Simulation summary

We ran LC-ωPBE-D3(BJ)/SMD//B3LYP-D4 on the wet-etch step in which HCl in water breaks the Al-O bond of the Al2O3 cluster model Al(OH)2(H2O)-OAl(OH)2(H2O) (3 further explicit waters, etchant at 1 mol/L, its parts already together, a path on which the metal first binds the new group) (remark: this method missed its lab check; the metal has fewer neighbors than in many solids, so may react far more easily than its film; the metal may hold too few waters; ωB97M-V's barriers on metals are below measured ones; forms with a further bridge, which can be much lower, were left out) and found that its Gibbs energy barrier at 25 °C (largest rise from the reactants or any minimum reached first) is 57.9 kJ/mol and its log10 of the Eyring rate per bond in s⁻¹ (25 °C, 1 mol/L of preassociated etchant) is 2.7.